Simulation summary

Formula; Symmetry; Case; Method; Remark; Result
Ba5Bi4; Cmce; under 2 GPa; SG4; -; calculated band gap 0.00 eV
ScSbSe3; -; 2D form, isotropic in-plane strain of -0.8%; LAK; -; "hole mass (harmonic mean over directions) 0.454 m_e; energy relative to the unstrained cell 1.300 meV/atom; mean in-plane stress, positive in tension -0.828 N/m"
CsRbAgAs; P21/m; -; rSCAN; doubtful: it includes the strain energy of another functional's geometry; formation energy -0.43 eV/atom
Sc2Ga4AlInO12; C2; +1% uniaxial strain along [100]; PBEsol; -; volume 11.4 Å³/atom
AlGaO3; C2/c; -; r2SCAN; -; "shortest distance from Ga to its first shell of neighbours 1.816 Å; longest distance from Ga to its first shell of neighbours 1.884 Å"
Au8Ag; I4/mmm; +1% uniaxial strain along [110], other dimensions held; EAM (force field); -; "energy relative to the unstrained cell 1.148 meV/atom; uniaxial stress, positive in tension 2.108 GPa"
ZrTiTe4; P2/m; biaxially strained by +2.4% in the (100) plane; HSEsol; -; calculated band gap 0.00 eV
Ba2HfBiO6; R-3; -; SevenNet-l3i5 (machine-learned potential); without LO-TO splitting; highest zone-center phonon 694 cm-1
Cu4AgAl5; P4/mmm; +2.4% [110] uniaxial strain, lateral dimensions fixed; r²SCAN+SOC; -; calculated band gap 0.00 eV
Rh2PbAs; Pmc21; at the lattice parameters of Rh2GeAs; PBEsol; -; density of states within about 0.2 eV of the Fermi level 0.240 states/eV per atom
La2Pt; Pnma; -; mBEEF; -; volume 28.1 Å³/atom
Fe4Pd3Ni; I4/mmm; +1.6% biaxial strain in (001), no Poisson relaxation; SevenNet-l3i5 (machine-learned potential); -; "energy relative to the unstrained cell 7.347 meV/atom; mean in-plane stress, positive in tension 5.429 GPa"
TaNbB4; Pmmm; -; PBEsol; doubtful; density of states within about 0.4 eV of the Fermi level 0.313 states/eV per atom
Ba2PbO2S2; P21/m; on the lattice of Ba2GeO2S2; HSE06; -; calculated smallest direct gap 2.190 eV
KHCl2; R-3m; -; PET-OMat-S+D3(BJ) (machine-learned potential); -; lowest optical phonon at the zone centre (negative if imaginary) 84.42 cm⁻¹
LiAgIn2Se4; I-4; -; TASK; -; electron effective mass 0.23 m_e